Relaxed structures from a DFT study of one impact of a neutral 50 eV Ar atom on Si(100)-(2×1), with one Br on each dimer atom; incident along the normal, on a line that passes 0.93 Å from Br 2.1 Å above the top and 0.70 Å from Si at the top

They can include metastable forms, forms that only their symmetry keeps from distorting, and reference structures, such as a clean host or a free molecule. Many lattices were held, and may come from another functional. Learned potentials proposed many of the starting structures, and made any amorphous part.

A slab after an impact (15 Br, 32 H and 144 Si atoms, net moment 1 μB), relaxed in r2SCAN with the first 64 atoms held:
191
Lattice="10.8715 10.8715 0 -10.8715 10.8715 0 0 0 27.7" pbc="T T F"
H 0.806 0.806 2.004
H 1.912 1.912 2.004
H -1.914 3.522 2
H 3.524 3.524 2.004
H -0.804 4.632 2
H 4.63 4.63 2.004
H -4.63 6.241 2.004
H 0.804 6.24 2
H 6.242 6.242 2.004
H -3.524 7.348 2.004
H 1.914 7.349 2
H 7.348 7.348 2.004
H -7.35 8.958 2
H -1.912 8.959 2.004
H 3.522 8.958 2
H 8.959 8.959 2.004
H -6.24 10.067 2
H -0.806 10.066 2.004
H 4.632 10.067 2
H 10.066 10.066 2.004
H -4.632 11.676 2
H 0.806 11.677 2.004
H 6.24 11.676 2
H -3.522 12.785 2
H 1.912 12.784 2.004
H 7.349 12.785 2
H -1.914 14.394 2
H 3.524 14.395 2.004
H -0.804 15.503 2
H 4.63 15.502 2.004
H 0.804 17.111 2
H 1.914 18.221 2
Si 0 0 2.927
Si -2.718 2.718 2.927
Si 2.718 2.718 2.927
Si -5.436 5.436 2.927
Si 0 5.436 2.927
Si 5.436 5.436 2.927
Si -8.154 8.154 2.927
Si -2.718 8.154 2.927
Si 2.718 8.154 2.927
Si 8.154 8.154 2.927
Si -5.436 10.872 2.927
Si 0 10.872 2.927
Si 5.436 10.872 2.927
Si -2.718 13.589 2.927
Si 2.718 13.589 2.927
Si 0 16.307 2.927
Si -1.359 1.359 4.286
Si -4.077 4.077 4.286
Si 1.359 4.077 4.286
Si -6.795 6.795 4.286
Si -1.359 6.795 4.286
Si 4.077 6.795 4.286
Si -9.513 9.513 4.286
Si -4.077 9.513 4.286
Si 1.359 9.513 4.286
Si 6.795 9.513 4.286
Si -6.795 12.231 4.286
Si -1.359 12.231 4.286
Si 4.077 12.231 4.286
Si -4.077 14.948 4.286
Si 1.359 14.948 4.286
Si -1.359 17.666 4.286
Si -0.004 2.717 5.648
Si -2.72 5.436 5.627
Si 2.712 5.44 5.642
Si -0.001 8.156 5.618
Si 5.436 8.155 5.647
Si -8.151 10.865 5.626
Si -2.716 10.869 5.644
Si 2.718 10.874 5.623
Si 8.154 10.873 5.649
Si -5.442 13.592 5.612
Si 0 13.591 5.647
Si 5.434 13.591 5.628
Si -2.717 16.312 5.622
Si 0.003 19.021 5.628
Si -5.435 8.151 5.652
Si 2.719 16.306 5.653
Si -1.386 4.083 6.989
Si -4.072 6.772 6.997
Si 1.335 6.809 6.981
Si -6.813 9.511 7
Si -1.343 9.497 6.985
Si 4.068 9.537 6.985
Si -9.507 12.206 6.982
Si -4.101 12.242 6.967
Si 1.382 12.226 6.989
Si 6.784 12.252 6.991
Si -6.787 14.936 6.973
Si 4.093 14.938 7.002
Si -1.366 14.973 6.983
Si -4.057 17.66 6.987
Si 1.349 17.677 7
Si -1.343 20.37 6.985
Si -0.034 5.454 8.33
Si -2.689 8.121 8.337
Si 2.69 8.182 8.321
Si -5.462 10.904 8.334
Si 0.032 10.85 8.33
Si 5.42 10.903 8.341
Si -8.138 13.565 8.318
Si -2.764 13.628 8.302
Si -5.421 16.288 8.318
Si -2.692 19.013 8.345
Si 0.018 21.714 8.347
Si 2.744 13.569 8.361
Si 8.118 13.62 8.362
Si -0.018 16.325 8.36
Si 5.46 16.279 8.37
Si 2.705 19.023 8.37
Si 1.351 4.07 9.593
Si 4.073 6.804 9.591
Si -4.082 9.502 9.598
Si 6.806 9.532 9.622
Si 9.495 12.22 9.622
Si -1.369 12.257 9.56
Si -4.09 14.956 9.744
Si 1.399 14.979 9.658
Si 4.063 17.62 9.672
Si -1.377 6.768 9.771
Si 1.369 9.517 9.764
Si -6.806 12.239 9.753
Si 4.114 12.257 9.778
Si 6.777 14.94 9.818
Si -1.36 17.67 9.772
Si 1.358 20.369 9.767
Si -0.008 2.719 10.917
Si 2.711 5.437 10.897
Si -5.425 8.149 10.934
Si 5.431 8.16 10.908
Si -2.729 10.918 10.889
Si -0.057 13.622 10.907
Si 8.128 10.9 10.979
Si 0.015 8.119 11.122
Si -8.158 10.878 11.134
Si 2.767 10.861 11.128
Si -5.46 13.615 11.133
Si 2.803 16.217 11.077
Si -2.753 16.317 11.136
Si -2.721 5.428 11.206
Si 5.434 13.586 11.244
Si 0.012 19.012 11.164
Si -1.455 9.505 12.342
Si 1.362 12.33 12.32
Si 1.291 1.416 12.377
Si -1.287 3.987 12.434
Si 4.002 4.164 12.39
Si 1.421 6.708 12.39
Si -4.152 6.869 12.447
Si 6.706 6.857 12.385
Si 4.169 9.448 12.412
Si -6.742 9.459 12.373
Si 9.458 9.565 12.376
Si -4.057 12.182 12.372
Si -1.331 14.936 12.409
Si 1.438 17.599 12.407
Si 6.835 12.171 12.545
Si 4.113 14.877 12.756
Si -0.6 11.477 13.111
Si 2.23 3.196 13.581
Si 0.523 4.91 13.619
Si 4.909 5.961 13.614
Si -7.664 7.697 13.613
Si 3.19 7.672 13.584
Si 7.687 8.613 13.576
Si -3.262 8.716 13.619
Si -4.96 10.389 13.555
Si 10.392 11.34 13.59
Si -2.27 13.12 13.559
Si 0.454 15.851 13.62
Si -2.166 2.181 13.667
Si -5.95 6.018 13.701
Si 5.974 10.289 13.674
Si 2.072 14.097 13.682
Br 5.238 13.561 14.589
Br 2.498 8.294 15.611
Br -8.007 13.455 15.628
Br -2.592 18.901 15.636
Br 0.054 5.446 15.724
Br 5.44 5.44 15.711
Br -8.113 8.354 15.692
Br -2.497 8.449 15.7
Br -2.626 13.268 15.75
Br -0.034 16.354 15.729
Br 0.065 21.664 15.673
Br -2.411 2.661 15.822
Br -5.325 5.924 15.844
Br 5.515 10.416 15.85
Br 1.967 13.244 15.751
